Formula  Space group  System  Functional  Remark  Result
MgY2Pd3Al4  P-4m2  neutral palladium vacancy defect (Vac_Pd) (8-fold site), calculated in a cell of 40 atoms  HSE06  -  average DOS within approximately ±0.4 eV of the Fermi level 0.479 states/eV per atom
ordered Sn0.4Ge0.6  C2  indium replacing tin (In_Sn) (next to 2 Ge and 2 Sn), 1-in-12 replacement  HSE06  -  average DOS within approximately ±0.4 eV of the Fermi level 0.151 states/eV per atom
SrNiGe3  I4mm  neutral Sr vacancy, 25-atom cell  PBEsol  -  average DOS within approximately ±0.4 eV of the Fermi level 0.370 states/eV per atom
Cu3Au-type TiPt3  -  zinc replacing titanium (Zn_Ti), 1-in-8 replacement  HSE12  doubtful  average DOS within approximately ±0.4 eV of the Fermi level 0.210 states/eV per atom
Mg3Ga  Cmcm  -  vdW-DF3-opt1  -  average DOS within approximately ±0.4 eV of the Fermi level 0.329 states/eV per atom
PdCuZnAl  P4mm  indium replacing zinc (In_Zn), 1-in-8 replacement  r²SCAN  -  average DOS within approximately ±0.4 eV of the Fermi level 0.265 states/eV per atom
Y2Ni4AuAs3  P-4m2  neutral yttrium on the nickel site (Y_Ni) (site 1 of 3), calculated in a cell of 30 atoms  HSE06  -  average DOS within approximately ±0.4 eV of the Fermi level 0.324 states/eV per atom
spinel MgV2O4  Fd-3m  ruthenium replacing magnesium (Ru_Mg), 1-in-4 replacement  LDA  not the ground state; doubtful  average DOS within approximately ±0.4 eV of the Fermi level 0.750 states/eV per atom; spin polarization around the Fermi energy 63.43 %; total spin magnetic moment of the cell 10.95 μB; largest atomic spin magnetic moment 2.030 μB
HfNbO4  P-421m  -  OFR2  doubtful: a missing or small moment may come from starting with too little spin, or none  average DOS within approximately ±0.4 eV of the Fermi level 0.575 states/eV per atom
Y2Pt3CuGa4  C222  -  PBEsol  -  average DOS within approximately ±0.4 eV of the Fermi level 0.527 states/eV per atom
CoAg  R-3m  ruthenium replacing cobalt (Ru_Co), 1-in-16 replacement  BEEF-vdW  -  average DOS within approximately ±0.4 eV of the Fermi level 1.000 states/eV per atom; spin polarization around the Fermi energy -69.49 %; total spin magnetic moment of the cell 26.49 μB; largest atomic spin magnetic moment 1.768 μB
Mn3NiSe6  R-3  -  r²SCAN  doubtful  average DOS within approximately ±0.4 eV of the Fermi level 0.379 states/eV per atom; spin polarization around the Fermi energy 68.48 %; largest atomic spin magnetic moment 3.546 μB